DFT results

1. low-density amorphous InGaZnO₄ (4.75 g/cm³), In atom (bonded to 4 O; to 5 O without the defect; 3.42 Å from the defect) at an O vacancy holding one H (charge +1; as H on metal; the missing O was bonded to 2 In and 1 Ga; nearest metals Ga at 1.7 Å, In at 2.1 Å, Zn at 3.3 Å, In at 3.4 Å and In at 3.6 Å): r2SCAN (remark: such values missed their lab check, which had only other elements; a learned potential made the glass; includes a lasting rearrangement of the glass) quadrupole coupling C_Q of ¹¹⁵In 234 MHz, field-gradient asymmetry η 0.34